First-principles data

- Y2Pt6Si (C2/m): PET-MAD-S 1.6 (machine-learned potential) (remark: without LO-TO splitting) highest zone-center phonon frequency 428 cm-1